{"formula": "Au₂V₃", "sg": "I4/mmm, tetragonal", "xc": "r²SCAN + spin-orbit coupling", "orbital magnetic moment of gold with spins along [1 1̄ 0] [μ_B]": 0.001, "orbital magnetic moment of gold with spins along [110] [μ_B]": 0.006}
{"formula": "Ca₈GaGe₂", "sg": "C2/m, monoclinic", "xc": "r²SCAN", "Ge quadrupolar coupling constant C_Q (absolute value) [MHz]": 8.17, "maximum germanium nuclear quadrupole resonance (NQR) frequency [MHz]": 1.27}
{"formula": "Cs₂F₄IrO₂", "sg": "C2/m, monoclinic", "xc": "r²SCAN", "Ir-site μ_spin magnitude (incl. SOC) [μ_B]": 0.12, "O-site μ_spin magnitude (incl. SOC) [μ_B]": 0.10}
{"formula": "BiS₃Sb₃Te₃", "sg": "Cm, monoclinic", "case": "hole carriers", "xc": "HSE06 + spin-orbit coupling", "highest power factor normalised by the relaxation time at 600 K with a Seebeck coefficient of magnitude no less than 100 microvolts per K [×10¹⁰ W/(m K² s)]": 24}
{"formula": "FeO₆OsTl", "sg": "P312, trigonal", "xc": "r²SCAN+U", "electric field gradient (EFG) V_zz at thallium nuclei [×10²¹ V/m²]": 0.09, "electric field gradient (EFG) V_zz at osmium nuclei [×10²¹ V/m²]": 0.05, "asymmetry parameter of the electric field gradient at Os": 0.00}
{"formula": "AuNbRhRu", "sg": "Pmmm, orthorhombic", "case": "197Au Mössbauer spectrum", "xc": "r²SCAN", "quadrupolar splitting for Au [mm/s]": 0.36, "electric field gradient (EFG) V_zz at gold nuclei [×10²¹ V/m²]": 3.20, "asymmetry parameter of the electric field gradient at Au": 0.66}
{"formula": "topaz-type Al₂F₂GeO₄", "case": "Al antisite on the Ge site, in the growth limit that most favours this defect", "xc": "r²SCAN with HSE06 band edges", "remark": "further charges may be stable", "formation energy with the Fermi level at midgap [eV]": 0.10}
{"formula": "AgPd₂Rh", "sg": "R3̄m, rhombohedral", "xc": "r²SCAN + spin-orbit coupling", "orbital magnetic moment of rhodium with spins along c [μ_B]": 0.099, "orbital magnetic moment of palladium with spins along c [μ_B]": 0.042, "orbital moment of Rh for a-axis magnetisation [μ_B]": 0.102, "orbital moment of Pd for a-axis magnetisation [μ_B]": 0.039}
{"formula": "As₃Ga₄Sb", "sg": "P4̄3m, cubic", "case": "O atom occupying an As lattice site", "xc": "HSE", "(+1/−1) thermodynamic transition level above the valence band edge [eV]": 0.49, "(+1/−1) thermodynamic transition level below the conduction band edge [eV]": 0.37}
{"formula": "AlCaF₆In", "sg": "P312, trigonal", "xc": "r²SCAN", "highest linear electro-optical (Pockels) coefficient [pm/V]": 0.61, "maximum electro-optic figure of merit n³r [pm/V]": 2.15, "maximum electro-optic figure of merit n³r/ε (ε along the field) [pm/V]": 0.22}
{"formula": "Fe₃NbV₂", "sg": "P4/mmm, tetragonal", "xc": "r²SCAN + spin-orbit coupling", "orbital magnetic moment of niobium with spins along c [μ_B]": -0.010}
{"formula": "C₃CoN₃Sr₃", "sg": "P6₃/m, hexagonal", "case": "at 300 kelvin", "xc": "r²SCAN", "median group speed of heat-carrying modes in the direction of poorest heat conduction [km/s]": 1.8, "median phonon scattering time for heat-carrying modes in the direction of poorest heat conduction [ps]": 10}
{"formula": "O₅V₂", "sg": "Cmcm, orthorhombic", "case": "Mo atom occupying a vanadium lattice site", "xc": "r²SCAN+rVV10 with HSE06 band edges", "remark": "further charges may be stable", "(+1/0) thermodynamic transition level above the valence band edge [eV]": 2.85, "(+1/0) thermodynamic transition level below the conduction band edge [eV]": 0.85}
{"formula": "Ga₂Mn₂S₅", "sg": "P3̄m1, trigonal", "xc": "r²SCAN+rVV10", "phonon free energy F_ph(298 K) [meV/atom]": -6}
{"formula": "GeIn₂MgN₄", "sg": "I4̄2m, tetragonal", "xc": "r²SCAN", "effective mass of the hole polaron [m_0]": 1.5}
{"formula": "AcAuMg₂", "sg": "Cmcm, orthorhombic", "case": "197Au Mössbauer spectrum", "xc": "r²SCAN", "quadrupolar splitting for Au [mm/s]": 2.85, "electric field gradient (EFG) V_zz at gold nuclei [×10²¹ V/m²]": 26.8, "asymmetry parameter of the electric field gradient at Au": 0.18}
{"formula": "CaLaY", "sg": "P4/nmm", "xc": "r²SCAN", "La quadrupolar coupling constant C_Q (absolute value) [MHz]": 19.9, "maximum lanthanum nuclear quadrupole resonance (NQR) frequency [MHz]": 4.20, "electric field gradient (EFG) V_zz at yttrium nuclei [×10²¹ V/m²]": 1.13, "asymmetry parameter of the electric field gradient at Y": 0.12}
{"formula": "BaNbO₅Sr₂", "sg": "Immm, orthorhombic", "xc": "r²SCAN", "antiferromagnetic transition temperature [K]": 71, "T_MF [K]": 441}
{"formula": "BaCuZn₄", "sg": "C2/m, monoclinic", "xc": "r²SCAN", "A_U": 3.8}
{"formula": "GeS₂Se₂Sr₂", "sg": "Ama2, orthorhombic", "xc": "r²SCAN+rVV10", "root mean square displacement (RMSD) of Sr along the crystallographic a axis at 298 K [angstrom]": 0.122, "square root of the b-axis mean-square displacement of Sr at 298 K [angstrom]": 0.121, "rms displacement of Sr along c at 298 K [angstrom]": 0.114, "root mean square displacement (RMSD) of Ge along the crystallographic a axis at 298 K [angstrom]": 0.093, "square root of the b-axis mean-square displacement of Ge at 298 K [angstrom]": 0.101, "rms displacement of Ge along c at 298 K [angstrom]": 0.091}
{"formula": "Sr3NiOs2O9", "sg": "P-3m1", "case": "189Os Mössbauer spectrum", "xc": "r²SCAN", "δ(Os) relative to the ¹⁸⁹Ir source [mm/s]": 0.02, "nuclear quadrupole coupling constant of osmium [mm/s]": -0.74, "electric field gradient (EFG) V_zz at osmium nuclei [×10²¹ V/m²]": -1.04, "asymmetry parameter of the electric field gradient at Os": 0.00}
{"formula": "HfIr4Zn2Ga", "sg": "P4/mmm", "xc": "r²SCAN", "electric field gradient (EFG) V_zz at hafnium nuclei [×10²¹ V/m²]": -1.38, "Hf quadrupolar coupling constant C_Q (absolute value) [MHz]": 113, "maximum hafnium nuclear quadrupole resonance (NQR) frequency [MHz]": 24.1, "electric field gradient (EFG) V_zz at iridium nuclei [×10²¹ V/m²]": 3.25, "asymmetry parameter of the electric field gradient at Ir": 0.29}
{"formula": "In₃NiPd₁₂", "sg": "P4/mmm, tetragonal", "xc": "r²SCAN", "avg. Bader charge (Ni) [e]": 0.40, "avg. Bader charge (Pd) [e]": -0.25, "avg. Bader charge (In) [e]": 0.85}
{"formula": "fluorite CeO₂", "case": "single point on the r2SCAN geometry", "lab value": "refractive index 2.2 (fluorite, infrared)", "xc": "r²SCAN with independent particles and G0W0's gap, at long wavelengths", "refraction index": 2.44, "birefringence": 0.000}
{"formula": "GeMoO₄", "sg": "I4₁md, tetragonal", "xc": "r²SCAN+U", "one-dimensional rms displacement of Ge atoms at 298 K [angstrom]": 0.055, "one-dimensional rms displacement of Mo atoms at 298 K [angstrom]": 0.052, "one-dimensional rms displacement of O atoms at 298 K [angstrom]": 0.067}
{"formula": "monoclinic Pt₃Si(101̄)/orthorhombic zinc monoarsenide (010) interface", "xc": "r²SCAN+rVV10 with HSE06 band edges", "remark": "this method failed a lab check: a barrier's change between two metals on one substrate", "φ_Bn [eV]": 0.87, "φ_Bp [eV]": 0.04}
{"formula": "Al₂Cu₂S₃Te", "sg": "C2, monoclinic", "case": "hole carriers", "xc": "HSE06 + spin-orbit coupling", "Seebeck coefficient at room temperature and a carrier concentration of 1e+18 cm⁻³ [μV K⁻¹]": 558, "Seebeck coefficient at room temperature and a carrier concentration of 1e+19 cm⁻³ [μV K⁻¹]": 368, "Seebeck coefficient at room temperature and a carrier concentration of 1e+20 cm⁻³ [μV K⁻¹]": 219, "Seebeck coefficient at room temperature and a carrier concentration of 1e+21 cm⁻³ [μV K⁻¹]": 110}
{"formula": "MnNi₅Pt₂", "sg": "Pbam, orthorhombic", "xc": "r²SCAN", "electric field gradient (EFG) V_zz at platinum nuclei [×10²¹ V/m²]": -1.29, "asymmetry parameter of the electric field gradient at Pt": 0.76}
{"formula": "Co₂MgTi₂", "sg": "P4/mbm, tetragonal", "xc": "r²SCAN + spin-orbit coupling", "orbital magnetic moment of cobalt with spins along c [μ_B]": 0.033, "orbital magnetic moment of cobalt with spins along [1 1̄ 0] [μ_B]": 0.031}
{"formula": "TlMnSbCl6", "sg": "P312", "xc": "r²SCAN + spin-orbit coupling", "magnetocrystalline anisotropy constant [MJ/m³]": 0.0050}
{"formula": "FeGe₂In₃La₃", "sg": "P6̄2m, hexagonal", "xc": "r²SCAN", "La 5d orbital occupancy per atom": 2.2, "E_F-referenced center of mass of the occupied La 5d partial DOS [eV]": -2.19, "La 4f orbital occupancy per atom": 0.2, "E_F-referenced center of mass of the occupied La 4f partial DOS [eV]": -1.50, "Fe 3d orbital occupancy per atom": 6.7, "E_F-referenced center of mass of the occupied Fe 3d partial DOS [eV]": -2.26}
{"formula": "CaMg2(PO4)2", "sg": "P-3", "case": "at 300 K", "xc": "r²SCAN", "κ_ph [W/m-K]": 3.4, "lattice thermal conductivity κ_pure of isotopically pure material [W/m-K]": 3.4, "phonon thermal conductivity for a grain size of 100 nm [W/m-K]": 2.8, "thermal diffusivity due to phonons [mm²/s]": 1.7, "mode-heat-capacity-weighted average anharmonic linewidth as a percentage of frequency": 2.3}